Computed values

ordered MoGe0.5Si1.5 (Amm2, #38)
functional: WC
mean atomic volume: 13.8 Å³/atom

VWAgPt (Pmmm, #47)
functional: PBEsol
D(E) averaged from about 0.2 eV below to about 0.2 eV above E_F: 1.006 states/eV per atom
avg. Fermi velocity v_F: 3.299 10⁵ m/s
isotropic shear modulus μ (Hill approximation): 95.20 GPa
Young's modulus (Voigt–Reuss–Hill average): 252.7 GPa
Drude ħω_p (rms average over x, y and z): 5.185 eV
direction-averaged ρλ: 7.598 10⁻¹⁶ Ω m²

ReOs (Pmma)
functional: r2SCAN
aggregate compressional wave velocity V_P: 5.866 km s⁻¹
S-wave velocity of the polycrystalline material: 3.371 km s⁻¹
Debye temperature (elastic): 458.9 K

Al3NPAs (P3m1, #156)
functional: optB88-vdW
remark: doubtful: it includes the strain energy of another functional's geometry
ΔH_f: -0.70 eV atom⁻¹

half-Heusler ZrPtSn, +3% [001] uniaxial strain
functional: PBEsol
remark: without LO-TO splitting
highest phonon wavenumber at q = 0 (without LO–TO splitting): 195 cm-1

RbTl2InBr4 (P2/m, #10)
functional: PET-MAD-S 1.6 (machine-learned potential)
remark: without LO-TO splitting
highest phonon wavenumber at q = 0 (without LO–TO splitting): 95 cm-1

CuAgIn2S2Se2 (P1, #1)
functional: GW (G0W0@r²SCAN)
theoretical lowest direct bandgap: 0.477 eV

TiV2Si2C5 (P3m1, #156)
functional: PET-MAD-S 1.6 (machine-learned potential)
isotropic shear modulus μ (Hill approximation): 107.0 GPa
Young's modulus (Voigt–Reuss–Hill average): 272.3 GPa
elastic stiffness coefficient c11: 366.1 GPa
elastic stiffness coefficient c12: 116.6 GPa
elastic stiffness coefficient c13: 110.2 GPa
elastic stiffness coefficient c33: 387.2 GPa

Sr2SnPbO6 (Cm, #8)
functional: BLYP
theoretical VBM–CBM gap: 1.47 eV

CrCu3Te3Se (R3m, #160)
functional: r2SCAN
magnetic moment per atom: 0.13 μB/atom

Ti3Rh3Ni2B (P-62m, #189)
functional: PBEsol
D(E) averaged from about 0.4 eV below to about 0.4 eV above E_F: 0.507 states/eV per atom
isotropic shear modulus μ (Hill approximation): 110.2 GPa
Young's modulus (Voigt–Reuss–Hill average): 285.2 GPa
elastic stiffness coefficient c11: 394.5 GPa
elastic stiffness coefficient c12: 172.6 GPa
elastic stiffness coefficient c13: 138.5 GPa

Fe4HfSi3 (P4/mmm)
functional: SCAN
mean atomic volume: 11.2 Å³/atom